With PBE, we obtain for GaIn2BN4 (P3m1) an electron effective mass of 0.12 m₀.
Calculations on Pb2TiSnO6 (I4mm) (+1.5% biaxial strain in the (001) plane) with PBE yield an electron effective mass of 0.71 m₀.
Calculations on 10H-zinc monosulfide (P6₃mc) (+1.6% isotropic strain within the (0001) plane) with PBEsol yield an electron effective mass of 0.16 m₀. Experimentally, unstrained ZnS (phase not stated) has an electron mass of 0.28 m_e (at Γ).
With PBEsol+D3, we obtain for H2TeO3 (P1) (at 10 GPa) an electron effective mass of 0.67 m₀.
With LAK, we obtain for Cs₃BrI₂ (P4/mmm) (+1.5% isotropic strain within the (001) plane) an electron effective mass of 0.50 m₀.
Calculations on α-Al2O3 (R-3c) with optB88-vdW yield an electron effective mass of 0.37 m₀.
With PBEsol, we obtain for Cd3ZnSeTe3 (R3m) (at 1 GPa) an electron effective mass of 0.06 m₀.
With optB88-vdW, we obtain for ScBa₂TaO₆ (Pmm2) an electron effective mass of 0.48 m₀.
With PBEsol, we obtain for InGaAlP3 (Imm2) an electron effective mass of 0.12 m₀.
Calculations on Sn₃S₂Se₄ (P3̄m1) with rev-vdW-DF2 yield an electron effective mass of 0.31 m₀.
With PBE, we obtain for LiAg₃O₂ (Ibam) an electron effective mass of 1.23 m₀.
With PBE, we obtain for AlB₅P₆ (Cm) (remark: doubtful: the gap is so narrow that the bands may be inverted) an electron effective mass of 0.34 m₀.
Calculations on titanium(IV) oxide (TiO₂) (Fm3̄m) (keeping the ZrO₂ lattice) with PBEsol yield an electron effective mass of 0.87 m₀. Experiment gives unstrained TiO2 (anatase, I41/amd) an electron mass of 1 m_e (smallest effective mass, slightly oxygen-deficient).
Calculations on rhombohedral BiAlO₃ (R3c) (-1% isotropic strain within the (0001) plane) with PBEsol yield an electron effective mass of 0.39 m₀.
Calculations on Cd₅S₃SeTe (Imm2) with LDA yield an electron effective mass of 0.06 m₀.
With PBEsol, we obtain for Cd2Zn3SeTe4 (R3m) (-2.4% uniaxial strain along [1-100], other dimensions held) an electron effective mass of 0.07 m₀.
Calculations on scheelite lanthanum orthoniobate (+1% isotropic strain within the (001) plane) with PBE yield an electron effective mass of 3.34 m₀.
With optB88-vdW, we obtain for CsRbHfF₆ (P3m1) an electron effective mass of 0.59 m₀.
With LDA, we obtain for YSc₂Al₂N₅ (R3m) (remark: doubtful: the gap is so narrow that the bands may be inverted) an electron effective mass of 0.31 m₀.
Calculations on Mg₂SnZnO₄ (I4mm) (under 6 GPa pressure) with PBEsol yield an electron effective mass of 0.31 m₀.
With r2SCAN, we obtain for K₃LaI₆ (Fm3̄m) (keeping the K₃LaBr₆ lattice) an electron effective mass of 0.74 m₀.
Calculations on gallium monophosphide (GaP) (R3̄m) with LDA yield an electron effective mass of 0.25 m₀. In experiments on GaP (F-43m), the electron mass is 0.25 m_e (n-type, cyclotron mass, B along [100], pulsed-field cyclotron resonance).
With LDA, we obtain for Br₂Cl₃F₃ (Cm) (under uniaxial strain of -2.4% in the [010] direction) (remark: doubtful: it relaxed to a cell whose proportions differ from the given one's by over 8%) an electron effective mass of 0.91 m₀.
Calculations on a nanosheet of GeBi₂Te₄ (uniaxial ΔL/L_0 = +0.8% along the in-plane direction orthogonal to a shortest lattice vector) with PW91 yield an electron effective mass of 0.11 m₀.